Computed values

* trigonal S3 Se1 Ta1 W1 in P3m1, No. 156, Te dopant on a Se site (Te_Se) (next to 3 W), 1 in 6: LDA (remark: doubtful: it includes the strain energy of another functional's geometry) substitutional energy 0.89 eV
* monoclinic ordered Sn0.2Si0.3Ge0.5 in Cm, No. 8, As dopant on a Ge site (As_Ge) (site 2 of 5), 1 in 15: r2SCAN (remark: doubtful) substitutional energy 0.43 eV